Computed values

At the r²SCAN+rVV10 level, zinc-blende-type AlN alloyed with Be and Zr at cation fractions of 12.5% and 12.5%, respectively (stress-free, one quasi-random Al36Be6Zr6N48 cell) shows a volume per cation site of 21.33 Å^3.